Computed values

Formula; Case; Functional; Remark; Result
amorphous InGaZnO4 capped with amorphous HfO2; "Zn atom (bonded to 4 O at 1.90 to 2.05 Å; 3.6 Å from the defect's centre; 1.2 Å into the amorphous HfO2 from the interface) at an O vacancy (charge 0; 2.4 Å into the amorphous InGaZnO4 from the interface) in a stack"; HSE06 ΔSCF; "atoms' shifts narrowly missed their lab check; one small model of the interface; includes a wider rearrangement of the stack; atoms move off their sites"; ΔBE (Zn 2p, same atom, with defect minus without) 0.13 eV
amorphous In-Ga-Zn oxide (In:Ga:Zn = 3:1:2); "Zn atom (neighbours O at 2.00, 2.06, 2.08, 2.15 and 2.15 Å; nearest metal Zn at 3.04 Å; 2.56 Å from the defect) at interstitial H (charge +1; as a hydroxyl; nearest metals In at 2.4 Å, In at 2.4 Å, Ga at 2.4 Å, Zn at 2.6 Å and Zn at 3.2 Å)"; LAK ΔSCF on r2SCAN geometries; "not checked against measurements; a learned potential made the glass; without the cell's charged background, about 0.2 eV higher per unit of positive charge"; Zn 2p core-level binding energy shift relative to the Zn average in the defect-free film 0.32 eV
amorphous oxide with a metal composition of In:Ga:Zn = 3:1:1; "Zn atom (neighbours O at 1.96, 2.01 and 2.03 Å; H at 1.68 Å; nearest metal In at 3.09 Å; 1.68 Å from the defect) at an O vacancy holding one H (charge -1; as H on metal; the missing O was bonded to 2 In and 2 Zn; nearest metals Zn at 1.9 Å, In at 2.2 Å, In at 2.3 Å, Zn at 2.3 Å and Zn at 3.0 Å)"; HSE06 ΔSCF on r2SCAN geometries; "not checked against measurements; a learned potential made the glass; it may ionize in a larger cell; metals trap two of the electrons, and in HSE06 such forms are almost never as stable as charge +1; without the cell's charged background, about 0.2 eV higher per unit of positive charge"; Zn 2p core-level binding energy shift relative to the Zn average in the defect-free film -0.08 eV
a-In-Zn-O (cation ratio In:Zn = 1:2); "Zn atom (neighbours O at 1.92, 1.94, 1.98 and 2.00 Å; nearest metal Zn at 2.88 Å; 2.71 Å from the defect) at interstitial H (charge +1; as a hydroxyl; nearest metals Zn at 2.3 Å, Zn at 2.5 Å, Zn at 2.5 Å, In at 2.6 Å and Zn at 2.7 Å)"; HSE06 ΔSCF on r2SCAN geometries; "not checked against measurements; a learned potential made the glass; without the cell's charged background, about 0.2 eV higher per unit of positive charge"; Zn 2p core-level binding energy shift relative to the Zn average in the defect-free film 0.07 eV